Calculated properties

| compound | space group | functional | Δn(ω→0) in the IPA | static refractive index in the independent-particle approximation | lab value |
|---|---|---|---|---|---|
| ordered Ga$_{0.25}$Al$_{1.75}$Te$_3$ | #6 | r²SCAN+rVV10 with independent particles and HSE06's gap, at long wavelengths | 0.087 | 2.73 | - |
| fergusonite LaNbO4 | C2/c | r²SCAN with independent particles and HSE06's gap, at long wavelengths | 0.081 | 2.08 | refractive index 2.094 (fergusonite, single crystal, middle principal value) |
| Au$_3$Pt$_9$Sb$_{16}$Y$_3$Zr$_9$ | #160 | r²SCAN with independent particles and HSE06's gap, at long wavelengths | 0.146 | 5.00 | - |
| ZrI3 | Pmmn | r²SCAN+rVV10 with independent particles and HSE06's gap, at long wavelengths | 1.082 | 2.70 | - |
| CaGeO$_3$ garnet | - | r²SCAN with independent particles and HSE06's gap, at long wavelengths | 0.000 | 1.80 | - |
| Ba$_2$O$_6$Pb$_2$Zr | #148 | r²SCAN with independent particles and HSE06's gap, at long wavelengths | 0.022 | 2.02 | - |
| Rb$_2$Te$_2$ | #189 | r²SCAN+rVV10 with independent particles and HSE06's gap, at long wavelengths | 0.617 | 2.08 | - |
| GaLa$_5$O$_{17}$Ti$_4$ | #58 | r²SCAN with independent particles and HSE06's gap, at long wavelengths | 0.031 | 2.17 | - |
| O$_3$Ti$_2$ | #15 | r²SCAN+U with independent particles and r²SCAN+U's gap, at long wavelengths | 0.109 | 2.62 | - |
| Cu$_3$O$_4$V | #121 | r²SCAN+U with independent particles and r²SCAN+U's gap, at long wavelengths | 0.073 | 3.28 | - |
| TiVO3 | Pna21 | r²SCAN+U with independent particles and r²SCAN+U's gap, at long wavelengths | 0.165 | 2.81 | - |
| Ge$_2$Te$_5$Zn$_3$ | #160 | r²SCAN with independent particles and HSE06's gap, at long wavelengths | 0.358 | 3.74 | - |